Computed values

According to DFT (PBEsol), Li2CrF6 (P42/mnm) has a calculated largest energy gap near the Fermi level of 2.010 eV and a calculated E_LUMO − E_HOMO of 0.000 eV.
At the DFT (PBE) level, a neutral Al vacancy in In2GaAlP4 (Pmm2) (32-atom cell) shows a mean outward relaxation of the nearest neighbours around the defect of -0.061 angstrom and a maximum host-atom displacement Δr_max of 0.095 angstrom.
According to DFT (PBE), boron substituting for germanium (BGe) (next to 4 Ge) in Ge2Sn (P-3m1) (site fraction 1/16) has an electronic DOS in a window of about ±0.4 eV centered on the Fermi energy of 0.141 states/eV per atom.
According to DFT (r2SCAN), a neutral vacancy on the oxygen sublattice (VO) (site 4 of 4) in NO2SrTa (C2/m) (40-atom cell, μi = μi(pure element)) (remark: doubtful: it includes the strain energy of another functional's geometry) has a formation energy E_f of 6.31 eV.
At the DFT (PBE) level, the (110) surface of FeRu (P4/mmm) (3.6 Å film) (remark: doubtful: it includes the strain energy of another functional's geometry) shows an E_surf of 3.13 J/m^2.
According to MACE-MPA-0 (machine-learned potential), the (100) surface plane of Co3Ge4Pd (C2/m) (film 11.6 angstroms in thickness) has an E_surf of 1.80 J/m^2.
According to DFT (PBEsol), the (110) surface plane of Al2NiRu (P4/mmm) (film 10.5 angstroms in thickness) has a mean NN distance of 2.489 angstrom, a vertical distance between the film's topmost and bottommost nuclei of 8.428 angstrom and a shortest interatomic contact of 2.418 angstrom.
At the DFT-LDA level, the (110) surface plane of GeSe2 (germanium(IV) selenide) (I-42d) (film 10.7 angstroms in thickness) shows an electron affinity of 4.76 eV.